Calculated properties

compound	symmetry	theory	result
ScCuCaTe2S	Cmcm, orthorhombic	r2SCAN	electron effective mass 0.57 m_e
Zn4(P2Se6)3	C2/m	r2SCAN+rVV10	hole density of states mass 2.1 m_e; effective density of valence states at 300 K 7.6e+19 per cm³; distance to the next valence band 0.11 eV